Simulation summary

- Ga2SiSe (I-42d): strained cells' levels (r²SCAN, without spin-orbit coupling) hole deformation potential Ξ_h 1.5 eV